At the MACE-MPA-0 (machine-learned potential) level, Cs$_4$Au$_3$Ag (Pmm2) shows an energy of formation of -0.25 eV per atom.
At the MACE-MPA-0 (machine-learned potential) level, MgLa$_3$Y$_2$ (P4/mmm) shows an energy of formation of -0.01 eV per atom.
At the r2SCAN level, CsRb$_4$AgO$_2$Te (P4/mmm) shows an energy of formation of -1.11 eV per atom.
At the r2SCAN level, anti-CdCl2-type Y$_2$C shows an energy of formation of -0.47 eV per atom.